Simulation summary

amorphous SiO2 with 4.1 F per nm², etch step (*O)SiF3 + NF3(g) → *ONF2 + SiF4(g) (NF3 breaking the last Si-O back bond; once the site has reacted with 1 HF), at the Si that starts bonded to F at 1.56, F at 1.57, F at 1.57 and O at 1.61 Å, whose 1.61 Å bond breaks, 1.45 nm² cell / r²SCAN+rVV10 (remark: one patch of a glass that a learned potential made; one site of one small amorphous model; the surface is metastable, as it has a lower form) / O–N distance of the newly created bond at the product geometry 1.39 Å